## zinc-blende GaAs in F-43m, Ga on As's site next to a vacancy of As, charge +2, spin 1/2, about Cs symmetry, nucleus: As with 4 Ga at 2.43 to 2.46 Å, 4.02 Å from the atom with the most spin, mean of 2 alike
PBEsol on HSE06 geometries results
remark: probably depends on the cell's size; rough, as it's sensitive to the k-mesh
quadrupole coupling eQVzz/h of ⁷⁵As: -15.1 MHz